We ran N12 on tetragonal Rb4KI5 (No. 139) (remark: doubtful: it includes the strain energy of another functional's geometry) and found that its ΔE_f is -1.4 eV/atom.
When monoclinic MgCd3Sn2O8 (No. 6) is calculated with WC, the conduction-band effective mass is 0.17 m0.
We ran r2SCAN on monoclinic TiCo8 (No. 12) (remark: doubtful) and found that its total magnetic moment per atom is 1.4 μ_B/atom.
We ran HISS on rhombohedral KInCl3 (No. 148) and found that its computed width of the largest electronic gap close to E_F is 3.728 eV and its computed gap between the highest occupied and lowest unoccupied levels is 3.728 eV.
When a neutral S vacancy (site 2 of 3) in Zn6S3Se2Te (P3m1) (36-atom cell, from the pure elements) is calculated with HSE06 (remark: doubtful: it includes the strain energy of another functional's geometry), the defect formation enthalpy ΔH_f is 3.9 eV.
We ran LDA on eta-TiNi3(0001) surface (6.2 Å thick) (remark: doubtful: it includes the strain energy of another functional's geometry) and found that its surface energy is 2.7 J/m^2.
When a neutral vacant zinc site in tetragonal BaZn2Ga6 (No. 123) (supercell of 36 atoms) is calculated with PBEsol, the average outward displacement of the defect's nearest neighbors is -0.114 angstrom and the maximum host-atom displacement Δr_max is 0.185 angstrom.
When the (0001) surface of IrCo2Al4 (R-3m) (6.5 Å film) is calculated with r2SCAN, the work function φ is 4.5 eV.
When monoclinic MgLa2Pt2Al3(010) surface (No. 8) (6.5 Å thick) is calculated with r2SCAN, the computed bandgap energy is 0.0 eV.
When a neutral C interstitial in ScNi6P4 (P-6m2) (33-atom cell) is calculated with PBEsol, the near-Fermi-level density of states (DOS, window half-width ≈ 0.4 eV) is 0.454 states/eV per atom.
When the (100) surface of Hg2As3Br (C2/c) (8.0 Å film) is calculated with r2SCAN, the electron affinity χ is 3.7 eV.
When cubic ZnCd3Te4 (No. 215) is calculated with r2SCAN, the mean atomic volume is 33 A^3/atom.